Simulation summary

Formula & Symmetry & Functional & Formation energy per atom [eV per atom] \\
\hline
orthorhombic Li$_2$FeBO$_4$ & C222$_1$ & HSE06 & -2.17 \\
monoclinic Zn$_2$P$_2$S$_6$ & C2/m & r²SCAN+rVV10 & -0.53 \\
orthorhombic Pd$_4$SiAs & Pnma & r²SCAN & -0.56 \\
Ir2S7 & Pmmn & r²SCAN+rVV10 & -0.35 \\
cubic Sc$_3$Cu$_3$Sb$_4$ & I$\bar{4}$3d & r²SCAN & -0.62 \\
Rb2Te5 & C2/m & r²SCAN+rVV10 & -0.64 \\
NaYP2O7 & P21 & r²SCAN & -2.87 \\
triclinic Ca$_3$Co$_{16}$MnO$_{32}$ & P1 & r²SCAN+U & -1.37 \\